amorphous Ga-Zn oxide (Ga:Zn = 1:1), Ga atom (neighbours O at 1.86, 1.88, 2.01 and 2.14 Å; H at 1.59 Å; nearest metal Ga at 2.86 Å; 1.59 Å from the defect) at an O vacancy holding one H (charge 0; as H on metal; the missing O was bonded to 2 Ga and 1 Zn; nearest metals Ga at 1.9 Å, Ga at 1.9 Å, Zn at 2.0 Å, Ga at 3.6 Å and Ga at 3.6 Å) by LAK on r²SCAN geometries (remark: a learned potential made the glass; it may ionize in a larger cell; this form is never the stable one in HSE06) => site-projected s spin magnetisation (PAW sphere) 0.028 electrons, l = 1 projected spin population in the atom's PAW augmentation sphere 0.025 electrons, d-orbital spin population in the atom's PAW sphere 0.003 electrons
bare (001) surface of C54-TiSi2, surface Ti atom (bonded to H and 8 Si, and to P of the adsorbate; level with the adsorbate-free surface's top heavy atom) beside reacted PH3 (split into PH2 (on Si and Ti) and H (on Si and Ti)), at a coverage of 0.64/nm² by PBEsol ΔSCF on r²SCAN+rVV10 geometries (remark: its lab check passed, but had no case like this; the thin slab distorts; the surface is metastable, as it has a lower form; its calibration, in a metal, may not carry over; other products may be lower) => Ti 2p3/2 XPS peak position on a Fermi-referenced binding-energy scale calibrated with one measured line 453.81 eV